Simulation summary

When AuSnBi2 in P4/nmm is calculated with r2SCAN+rVV10, the resistivity times mean free path along worst axis is 36.9 ×10⁻¹⁶ Ω m².
When monoclinic GdKSiS$_4$ in No. 4 is calculated with r2SCAN+rVV10, the largest spin moment within a sphere is 6.98 μB, the mean spin splitting in the top 1 eV of filled states is 0.010 eV, the mean spin splitting in the bottom 1 eV of empty states is 0.004 eV and the best other order less best altermagnet is 0.0 meV per magnetic atom.